First-principles data

Calculations on tetragonal ordered BaIn2.5Al1.5 (space group #115) with LDA yield an electronic DOS in a window of about ±0.4 eV centered on the Fermi energy of 0.322 states/eV per atom.

Calculations on the orthorhombic LiRb2S4V (010) surface (space group #70) (6.5 Å film) with HISS yield an ionization potential of 5.93 eV.